Formula, Symmetry, Functional, Mean distance from V to its 4 nearest neighbours [Å], Mean distance from Ta to its 4 nearest neighbours [Å]
Hf₂Ta₃VC₄, C2, r2SCAN, 2.085, 2.162